DFT results

Compound; Symmetry; Functional; Result
SnVF₄; C2/c; r2SCAN+U; "electrons per atom (filled shells, Sn 5s) 1.8; band centre from the valence band top (filled shells, Sn 5s) -5.64 eV; electrons per atom (filled shells, Sn 5p) 0.7; band centre from the valence band top (filled shells, Sn 5p) -6.77 eV; electrons per atom (filled shells, V 3d) 3.4; band centre from the valence band top (filled shells, V 3d) -0.78 eV"
Sr3Au2Ga4; C2/m; r2SCAN; "colour CIELAB (L*) 82; colour CIELAB (a*) -2; colour CIELAB (b*) 13; colour CIELAB (C*) 13"
CaZn₄; Cmcm; r2SCAN; "electrons per atom (filled shells, Zn 3d) 10; band centre from the Fermi level (filled shells, Zn 3d) -7.46 eV"
SrPt2In2; C2/m; r2SCAN; "colour CIELAB (L*) 82; colour CIELAB (a*) 0.00; colour CIELAB (b*) 10; colour CIELAB (C*) 10"
Np₂Mo₃Si₄; P2₁/c; r2SCAN; "mean Bader charge (Np) 1.17 e; mean Bader charge (Mo) 0.26 e; mean Bader charge (Si) -0.78 e"
C₄H₈N₆O₂; P2₁/c; r2SCAN+rVV10; "electron mass (along a) 2.9 m_e; electron mass (along b) 39 m_e"
Ba6RhAu2S; R3; r2SCAN; bulk modulus 25 GPa
Li₂V(AsO₄)(CO₃); P2₁/m; r2SCAN; "field gradient Vzz (Li) 0.134 ×10²¹ V/m²; field gradient's asymmetry (Li) 0.62; quadrupole coupling size (Li) 0.130 MHz; highest NQR line (Li) 0.069 MHz; field gradient Vzz (V) -7.90 ×10²¹ V/m²; field gradient's asymmetry (V) 0.70"